{"compound": "monoclinic bismuth vanadium oxide BiVO4", "space_group": "#10", "method": "DFT (PBEsol)", "lattice parameter along the a axis [angstrom]": 4.943, "unit-cell parameter b [angstrom]": 3.108, "cell parameter along the c axis [angstrom]": 4.956, "volumetric mass density [g/cc]": 7.064, "mean nearest-neighbor separation [angstrom]": 1.947, "conventional-cell β [°]": 90.53, "measured": "BiVO4 (pucherite, Pbcn): density 6.57 g/cm³"}
{"compound": "BaGeCO", "space_group": "P3m1", "method": "DFT (PBEsol)", "remark": "doubtful", "E_form [eV/atom]": -0.54}
{"compound": "InAlGe", "space_group": "P63/mmc", "method": "DFT (PBEsol)", "lattice parameter along the a axis [angstrom]": 4.346, "cell parameter along the c axis [angstrom]": 8.085, "volumetric mass density [g/cc]": 5.384, "mean nearest-neighbor separation [angstrom]": 2.747, "shortest center-to-vertex distance in the Ge coordination polyhedron [angstrom]": 2.509, "maximum first-shell bond length around germanium [angstrom]": 2.509}
{"compound": "trigonal ReSSe", "space_group": "#164", "method": "DFT-LDA", "near-Fermi-level density of states (DOS, window half-width ≈ 0.2 eV) [states/eV per atom]": 0.630}
{"compound": "monoclinic Zr-W-Al compound ZrWAl6", "space_group": "#12", "method": "DFT (r2SCAN)", "near-Fermi-level density of states (DOS, window half-width ≈ 0.2 eV) [states/eV per atom]": 0.208}
{"compound": "trigonal barium strontium silicide Ba2SrSi6", "space_group": "#164", "system": "+1.5% biaxial strain in the (10-10) plane", "method": "DFT-LDA", "calculated E_g [eV]": 0.00}
{"compound": "niobium tin sulfide NbSnS4", "system": "two-dimensional (2D) nanosheet, +0.75% uniaxial strain in its plane, at right angles to a shortest lattice vector", "method": "PET-OMat-S (machine-learned potential)", "energy difference ΔE with respect to the unstrained lattice [meV atom⁻¹]": 0.455, "uniaxial stress (tension positive) [N/m]": 0.494}
{"compound": "HfSiO4", "space_group": "C2/m", "system": "on the lattice of HfTiO4", "method": "PET-OMat-S (machine-learned potential)", "lowest optical phonon frequency at Γ (imaginary shown as negative) [cm⁻¹]": -266.8}
{"compound": "trigonal CGeSnTa", "space_group": "#156", "system": "at 12 GPa", "method": "DFT (PBEsol)", "volume change [%]": -9.455}
{"compound": "orthorhombic barium europium indium phosphide Ba2EuInP3", "space_group": "#62", "method": "PBE+U", "highest spin magnetic moment among all atomic sites [μB]": 6.730}
{"compound": "tetragonal potassium lanthanum tin oxide KLaSn2O6", "space_group": "#123", "method": "PBE+D3", "calculated E_g [eV]": 0.93}
{"compound": "gamma′-Fe4C", "space_group": "Pm-3m", "system": "+2.4% uniaxial strain along [110]", "method": "DFT (PBEsol)", "calculated E_g [eV]": 0.00}